r2SCAN meta-GGA gives FeB-type MnB (Pnma) a percent change of axes for 1 percent of volume (a) of 0.43, a percent change of axes for 1 percent of volume (b) of 0.26 and a percent change of axes for 1 percent of volume (c) of 0.31. r2SCAN meta-GGA predicts that Pt2Sn3 intermetallic (No. 194) has a percent change of axes for 1 percent of volume (a) of 0.34 and a percent change of axes for 1 percent of volume (c) of 0.32. r2SCAN meta-GGA gives yttrium rhodium silicide (YRh3Si2) (No. 74) a percent change of axes for 1 percent of volume (a) of 0.25, a percent change of axes for 1 percent of volume (b) of 0.38 and a percent change of axes for 1 percent of volume (c) of 0.37. r²SCAN+U gives orthorhombic perovskite ScVO3 a percent change of axes for 1 percent of volume (a) of 0.18, a percent change of axes for 1 percent of volume (b) of 0.57 and a percent change of axes for 1 percent of volume (c) of 0.25. r2SCAN meta-GGA gives tantalum selenide (Ta2Se3) (No. 11) a percent change of axes for 1 percent of volume (a) of 0.52, a percent change of axes for 1 percent of volume (b) of 0.27 and a percent change of axes for 1 percent of volume (c) of 0.33. r²SCAN+U gives lithium nickel oxide (No. 12) a percent change of axes for 1 percent of volume (a) of 0.34, a percent change of axes for 1 percent of volume (b) of 0.20 and a percent change of axes for 1 percent of volume (c) of 0.48. r2SCAN meta-GGA predicts that lanthanum yttrium oxide (No. 74) has a percent change of axes for 1 percent of volume (a) of 0.39, a percent change of axes for 1 percent of volume (b) of 0.48 and a percent change of axes for 1 percent of volume (c) of 0.13. r2SCAN meta-GGA predicts that Sc3Cu4Si4 (Immm) has a percent change of axes for 1 percent of volume (a) of 0.33, a percent change of axes for 1 percent of volume (b) of 0.34 and a percent change of axes for 1 percent of volume (c) of 0.33. r2SCAN meta-GGA gives lanthanum zinc oxide (La3ZnO6) (No. 36) a percent change of axes for 1 percent of volume (a) of 0.38, a percent change of axes for 1 percent of volume (b) of 0.34 and a percent change of axes for 1 percent of volume (c) of 0.27. r²SCAN+U gives BaMn(CO3)F2 (No. 176) a percent change of axes for 1 percent of volume (a) of 0.22 and a percent change of axes for 1 percent of volume (c) of 0.56. r2SCAN meta-GGA predicts that Ruddlesden-Popper strontium orthostannate (No. 139) has a percent change of axes for 1 percent of volume (a) of 0.36 and a percent change of axes for 1 percent of volume (c) of 0.27. r2SCAN meta-GGA predicts that sodium metathioborate (No. 167) has a percent change of axes for 1 percent of volume (a) of 0.24 and a percent change of axes for 1 percent of volume (c) of 0.53. r²SCAN+rVV10 predicts that VSb3Se8 (R-3m) has a percent change of axes for 1 percent of volume (a) of 0.11 and a percent change of axes for 1 percent of volume (c) of 0.77. r2SCAN meta-GGA gives silver vanadium phosphorus oxide (No. 12) a percent change of axes for 1 percent of volume (a) of 0.56, a percent change of axes for 1 percent of volume (b) of 0.11 and a percent change of axes for 1 percent of volume (c) of 0.32. r2SCAN meta-GGA predicts that samarium palladium germanide (SmPd2Ge2) (No. 139) has a percent change of axes for 1 percent of volume (a) of 0.40 and a percent change of axes for 1 percent of volume (c) of 0.20. r2SCAN meta-GGA predicts that Cr5Ge3 (I4/mcm) has a percent change of axes for 1 percent of volume (a) of 0.30 and a percent change of axes for 1 percent of volume (c) of 0.39.